DFT results

Compound & System & Method & Remark & Stacking energy relative to AbbA BaaB [meV per unit cell] & Vertical distance between the nearest atomic planes of adjacent layers [Å] \\
\hline
antiparallel bilayer of GaSe-type AlTe with its upper layer shifted 5/12 of the cell's long diagonal from AbbA AccA stacking & sites lettered from the bottom, anions in capitals, AbbA BaaB is at 1/3 & r²SCAN+rVV10 & not checked against measurements & 9.06 & 3.687 \\